Computed values

trigonal Nb₂Ta₂Ba₅O₁₅ (P3m1) was studied in DFT-HSE06, where its theoretical band gap equals 4.24 eV.

Arsenic substituting for nitrogen (site 2 of 2) in wurtzite-derived ZnSiN₂ (substitution level 1/16) was studied in DFT-PBEsol, where its substitution energy E_sub equals 4.01 eV.

monoclinic ZnSeF (C2) was studied in DFT-HSE06, where its heat of formation equals -1.45 eV/atom.

Selenium substituting for nitrogen in orthorhombic CN (Pnnm) (substitution level 1/32) was studied in r²SCAN+D3(BJ), where its net μ_spin per cell equals 1 μB and its largest atomic spin magnetic moment equals 0.415 μB.

Within DFT-r2SCAN, La4SbSe3 (Pmmm) is found to have a theoretical band gap of 0.00 eV.

tetragonal WS₂O (P4/mmm) was studied in PET-OMAD-S (machine-learned potential), where its volume per atom equals 20.6 Å³ per atom.

Within DFT-HSE06, the (100) surface of InCrO3 (Pnma) (10.7 Å film) (remark: not the ground state) is found to have a VBM depth below vacuum of 6.34 eV.

Iron substituting for zinc (site 1 of 3) in α-Zn₃BPO₇ (substitution level 1/12) was studied in r²SCAN+rVV10, where its theoretical energy gap between occupied and unoccupied states equals 1.263 eV.

Within LAK, Li3Ba2NbN4 (C2/c) (remark: doubtful: it includes the strain energy of another functional's geometry) is found to have a heat of formation of -1.00 eV/atom.

A (1 0 0)-oriented surface of monoclinic Hf₂N₂O (C2/m) (17.7 Å thick film) was studied in DFT-r2SCAN, where its VBM depth below vacuum equals 4.97 eV.

The (110) surface of MnRu2As (Fm-3m) (8.4 Å film) was studied in WC, where its mean density of states in a window of roughly ±0.2 eV centred on EF equals 0.546 states/eV per atom, its spin polarization ratio near the Fermi energy equals 29.81 % and its largest atomic spin magnetic moment equals 3.609 μB.

Within TASK, orthorhombic Ga₃PAsSb (Cmc2₁) is found to have a mh* (harmonic average over directions) of 0.192 m_e.